InGeTe3 (space group P21/m), (010) surface, 8.5 Å film
functional: r²SCAN+D3(BJ)+SOC
calculated band gap: 0.00 eV